Calculated properties

Formula	System	Theory	Remark	Shortest bond length Cl-Ga (to the surface) [Å]	Longest bond length Cl-Ga (to the surface) [Å]	Height above the adsorbate-free surface's top heavy atom [Å]
pristine β-Ga2O3(010)	Cl atom (bonded to 2 Ga of the surface) of the adsorbed product of the step HfCl4 → HfCl3* + Cl*, surface coverage 0.73 nm⁻²	r2SCAN+rVV10	the surface is metastable, as it has a lower form; the product may have lower forms	2.31	2.38	1.5